Computed values

We ran a mean-field microkinetic model on r²SCAN+rVV10//rev-vdW-DF2 (worse than guessing on published processes) on thermal ALD of TiSi from the titanium precursor Ti(N(CH3)2)4 with Si2Cl6 as second and H2 as third reactant on Si-terminated TiSi(210) (axes b < c < a) (doses: 10 Pa for 2 s then 100 Pa for 10 s then 100 Pa for 10 s, with 5 s purges) (remark: this model missed its lab check; growth from the precursor alone may be false; the model has no sink for the precursor's carbon, so any that stays limits growth; saturation is unsure, as dense layers rebuild the surface; self-limited growth, with solid TiN favoured; the precursor alone deposits more if its residues can form a compound) and found that its net growth per cycle of silicon at a deposition temperature of 300 °C is 2.2 atoms/nm² and its net growth per cycle of titanium at a deposition temperature of 300 °C is 2.7 atoms/nm².

We ran a mean-field microkinetic model on RPBE//rev-vdW-DF2 (worse than guessing on published processes) on thermal ALD of Ti5Si3 on Si/Ti-terminated Ti5Si3(0001) from TiCl4, then SiH3N(CH3)2 (doses: 10 Pa for 2 s then 100 Pa for 10 s, with 5 s purges) (remark: this model missed its lab check; some by-products' volatility is assumed; etching; that may be false, as this functional puts deposition too far uphill; the amount may depend on the film's assumed reach; not yet steady; etching may be this functional's error) and found that its net growth per cycle of silicon at a deposition temperature of 400 °C is -2.7 atoms/nm² and its net growth per cycle of titanium at a deposition temperature of 400 °C is -4.5 atoms/nm².

When thermal ALD of TiSi2 on Si-terminated C49-TiSi2(021) (axes a < c < b) from Ti(CH3CH(CH3)O)4, then Si2Cl6, then H2 (doses: 10 Pa for 2 s then 100 Pa for 10 s then 100 Pa for 10 s, with 5 s purges) is calculated with a mean-field microkinetic model on r²SCAN+rVV10//rev-vdW-DF2 (worse than guessing on published processes) (remark: this model missed its lab check; growth from the precursor alone may be false; the model has no sink for the precursor's carbon, so any that stays limits growth; no growth of TiSi2, with solid SiC favoured; that may be false, as this functional puts deposition too far uphill), the net growth per cycle of silicon at a deposition temperature of 200 °C is 0.00 atoms/nm² and the net growth per cycle of titanium at a deposition temperature of 200 °C is 0.0068 atoms/nm².

We ran a mean-field microkinetic model on r²SCAN+rVV10//rev-vdW-DF2 (worse than guessing on published processes) on thermal ALD of ZrSi2 on Si-terminated ZrSi2(021) (axes c < a < b) from Zr(CH3O)(MeCp)2(CH3), then SiH3Cl (doses: 10 Pa for 2 s then 100 Pa for 10 s, with 5 s purges) (remark: this model missed its lab check; the model has no sink for the precursor's carbon, so any that stays limits growth; no growth of ZrSi2, with solid SiC favoured; that may be false, as this functional puts deposition too far uphill) and found that its net growth per cycle of silicon at a deposition temperature of 200 °C is 0.00 atoms/nm², its net growth per cycle of zirconium at a deposition temperature of 200 °C is 0.00 atoms/nm², its net growth per cycle of silicon at a deposition temperature of 300 °C is 0.00 atoms/nm², its net growth per cycle of zirconium at a deposition temperature of 300 °C is 0.00 atoms/nm², its net growth per cycle of silicon at a deposition temperature of 400 °C is 0.00 atoms/nm² and its net growth per cycle of zirconium at a deposition temperature of 400 °C is 0.00 atoms/nm².